Task: estimate the PBE0-D3(BJ) result for the gas-phase reaction [InI3]2 → 2 InI3.
Answer: enthalpy change of dissociation at 298 K 101.6 kJ/mol and ΔS(298 K, 1 bar) for the reaction 176 J/(mol K)

Q: What does PBEsol (partly with r2SCAN force constants) + T-matrix and Boltzmann transport give for a Zr-for-Al substitution (Zr$_\text{Al}$) in zinc-blende aluminium phosphide in F$\bar{4}$3m (charge +1, no free-carrier scattering, 1e20 defects/cm³) (remark: the same calculation in r2SCAN missed its lab check on dopants that give free carriers; the defect's scattering is probably a little low; from a small supercell, whose images affect the defect strongly)?
A: The suppression of the phonon thermal conductivity at 300 K is 57 % and the defect contribution to the thermal resistivity at 300 K is 16 m K/kW.

Q: What does HSE06 give for Al in an interstitial position (Al$_\text{i}$) in hafnium orthosilicate (HfSiO$_4$) in I4$_1$/amd (remark: a lower state may be missing; this method missed its lab check)?
A: The highest stable charge q is 3 e.

Task: estimate the rev-vdW-DF2 result for the reaction Al(N(CH3)2)2(Cp)* → Al(N(CH3)2)(Cp)* + N(CH3)2* on Al-terminated RuAl(100) (remark: this method puts whole depositions too far uphill).
Answer: energy change of the surface reaction, each species adsorbed on its own 0.59 eV

Task: estimate the r2SCAN result for an O atom (bonded to 3 Ga; 2.88 Å from the defect) at an O vacancy holding two H (charge 0; as two H on metals; the missing O was bonded to 3 Ga; nearest metals Ga at 1.9 Å, Ga at 2.0 Å, Ga at 2.4 Å, Ga at 3.3 Å and Ga at 3.4 Å) in amorphous oxide of Ga and Zn in the atomic ratio 2:1 (remark: not checked against measurements; a learned potential made the glass; with the core hole its sign may differ).
Answer: initial-state O 1s core-level binding energy shift relative to the O average in the defect-free film 0.30 eV and change in the atom's initial-state O 1s binding energy on introducing the defect 0.02 eV

Q: What does LAK ΔSCF on r2SCAN geometries give for a Ga atom (with a share of the trapped electrons; neighbours O at 1.85, 1.96 and 1.98 Å; nearest metal Zn at 2.46 Å; 2.91 Å from the defect) at an O vacancy holding one H (charge -1; as H on metal; the missing O was bonded to 2 In and 1 Ga; nearest metals In at 1.9 Å, In at 2.1 Å, Ga at 2.9 Å, In at 3.1 Å and Ga at 3.2 Å) in In-Ga-Zn oxide (amorphous, 4:2:3 metal atomic ratio) (remark: not checked against measurements; a learned potential made the glass; it may ionize in a larger cell; metals trap two of the electrons, and in HSE06 such forms are almost never as stable as charge +1; includes a lasting rearrangement of the glass; without the cell's charged background, about 0.2 eV higher per unit of positive charge)?
A: The gallium 2p core-level binding energy minus its mean value in the film without defects is -0.58 eV.

Q: What does scalar-relativistic r2SCAN give for an isolated pair of neutral Cl and Fe atoms (lowest electronic state found)?
A: The energy separation of the two lowest-lying electronic configurations found at an internuclear distance of 1.6 Å is 0.65 eV and the energy separation of the two lowest-lying electronic configurations found at an internuclear distance of 1.8 Å is 0.46 eV.

Q: What does rev-vdW-DF2//r2SCAN+rVV10 give for Si(OEt)4 adsorbed on Ge(100)-(2×1), with one H on each dimer atom (coverage 0.78 per nm², intact) (remark: not checked against measurements)?
A: The adsorption energy E$_{ads}$ (negative = exothermic) is -0.51 eV.

Q: What does B3LYP-D4/C-PCM give for TS1 of Si(NH$_2$)$_3$-NHSiH$_3$ + H2O (silicon nitride cluster model, Si–N cleavage, H$_2$SO$_4$-assisted, aq.) (3 further explicit waters, etchant at 1 mol/L, its parts already together, associative path; at this point: Si-O forms)?
A: The Si–N(leaving group) distance is 1.683 Å, the imag. freq. (abs. value) is 45 cm⁻¹, the length of the forming Si–O bond is 2.588 Å and the angle between the forming bond and the leaving-group bond is 80 degrees.

Q: What does rev-vdW-DF2//PBE0-D3(BJ) give for the gas-phase reaction SiCl2(CH3)2 → SiClCH3 + CH3Cl (remark: not checked against measurements)?
A: The reaction enthalpy at 298 K is 342.5 kJ/mol.

Q: What does ωB97M-V//ωB97X-D3(BJ) give for gaseous ZrCl2(NEtMe) (name: dichloro(ethylmethylamido)zirconium)?
A: The Zr(4d) character of the attached electron's orbital at the anion's equilibrium geometry is 62 %, the Zr(5s) character of the attached electron's orbital at the anion's equilibrium geometry is 34 % and the excess-electron orbital RMS radius (optimised anion) is 2.1 Å.

Task: estimate the r2SCAN+rVV10 result for a substrate-free ZrO$_2$ film 8 cation layers thick, cut parallel to the (101) plane of the non-polar Pbcn crystal (indexed on a 5.0 × 5.6 × 5.2 Å cell, bare) (remark: this method missed its lab check; the Pbcn crystal isn't quite a minimum; the film left that phase as it relaxed, and what it became depends on the search).
Answer: surface relaxation of the metal-layer spacing d_1,2 compared with the bulk crystal (first layer outermost, mean of both surfaces) -46.8 %, surface relaxation of the metal-layer spacing d_2,3 compared with the bulk crystal (first layer outermost, mean of both surfaces) 43.8 %, surface relaxation of the metal-layer spacing d_3,4 compared with the bulk crystal (first layer outermost, mean of both surfaces) -39.8 % and surface relaxation of the metal-layer spacing d_4,5 compared with the bulk crystal (first layer outermost, mean of both surfaces) 39.6 %

Q: What does PBEsol + Landauer transport give for manganese impurity at the Σ5 (210)[001] symmetric tilt boundary in fcc copper (substituting for Cu, 3.5 solute atoms per nm²) (remark: the same calculation in r2SCAN missed its lab check on pure metals' clean boundaries; what a magnetic solute adds depends strongly on the functional; may not be converged)?
A: The RA_doped − RA_clean is 0.136 fΩ m², the resistance–area product (RA) is 0.276 fΩ m², the R̄ is 24.2 % and the ballistic Landauer conductance per unit area is 0.8783 ×10¹⁵ S/m².

Q: What does transition-state theory on ωB97M-V//r2SCAN+rVV10 give for the reaction [C4H9O3P]H* + HfI4 → [C4H9O3P]HfI3* + HI at a full inhibitor layer of butylphosphonic acid (bound by BuPO3H2 + OH* → PC4H10O3* + H2O; 3.4 per nm²), less one molecule per cell, on amorphous SiO$_2$ surface bearing 4.1 OH groups per nm² (1.45 nm² cell, gas at 10 Pa) (remark: not checked against measurements; from a constrained structure, not a true saddle; one patch of a glass that a learned potential made; the products lie above the transition state; the slab has a lower form; with estimated vibrations)?
A: The activation energy for reaction out of the adsorbed state from the Arrhenius equation at 250 °C is 0.60 eV, the log10 k$_{fwd}$ (k$_{fwd}$ in s⁻¹, adsorbed reactant) at 250 °C is 7.3 and the log10 of the reaction probability per impingement at T = 250 °C is 0.0.

Q: What does transition-state theory on optB88-vdW//r2SCAN+rVV10 give for the reaction ZrCl4 → ZrCl3* + Cl* on amorphous HfO$_2$ surface bearing 6.7 OH groups per nm² (1.19 nm² cell, gas at 10 Pa) (remark: r2SCAN+rVV10 missed its lab check on sticking probabilities; includes a surface proton's move; one patch of a glass that a learned potential made; the product can fall back, so it assumes a further step that takes 1 s)?
A: The log10 of the net turnover frequency in s⁻¹ at 150 °C, neglecting competing reactions is -3.4, the log10 of the net turnover frequency in s⁻¹ at 250 °C, neglecting competing reactions is -2.6, the log10 of the net turnover frequency in s⁻¹ at 350 °C, neglecting competing reactions is -2.1 and the log10 of the net turnover frequency in s⁻¹ at 450 °C, neglecting competing reactions is -1.7.

Task: estimate the transition-state theory on r2SCAN+rVV10 result for tris(tert-butoxy)(hydroxy)silane adsorbed on pristine Ru(0001) (1.01 nm² cell, gas at 10 Pa) (remark: crowded by its periodic images).
Answer: log10 θ$_{mol}$,eq (fractional, non-reactive) at 250 °C 0.0